Simulation summary

When an added Sn atom in a-Ta₃₉Al₁₄N₄₇ (geometry-optimized from the largest cavities, site average) is calculated with r2SCAN meta-GGA (remark: a learned potential made the glass), the Bader charge of Sn (at the easiest hop's saddle) is -0.12 e, the Bader volume of Sn (at the easiest hop's saddle) is 22.8 Å³, the magnetic moment of Sn (at the easiest hop's saddle) is 0 μB and the distance from Sn to its nearest atom (at the easiest hop's saddle) is 2.46 Å.
We ran r2SCAN meta-GGA on an Sn atom occupying an W site in amorphous W₆₄B₂₀N₁₆ (average over sites) (remark: a learned potential made the glass) and found that its Bader charge of Sn is 0.46 e, its Bader volume of Sn is 15.4 Å³, its magnetic moment of Sn is 0 μB and its distance from Sn to its nearest atom is 2.34 Å.
When an extra Sn atom in amorphous Si2N2O (charge 0, mean over cells) is calculated with r2SCAN meta-GGA (remark: a learned potential made the glass; an electronic state is unsure), the Bader charge of Sn (at the transition state of migration) is 0.68 e, the net spin moment (at the transition state of migration) is 0.0 μB, the distance from Sn to its nearest atom (at the transition state of migration) is 2.17 Å and the strain energy of the glass (at the transition state of migration) is 5.25 eV.
We ran r2SCAN meta-GGA on an added Sn atom in TiAlN₂ (space group I4₁/amd, tetragonal) (ordered alloy, replacing one Al, which is displaced (kick-out)) and found that its Bader charge of Sn is 2.23 e, its magnetic moment of Sn is 0 μB, its relaxation volume is 29.5 Å³ and its shortest Sn-N distance is 2.08 Å.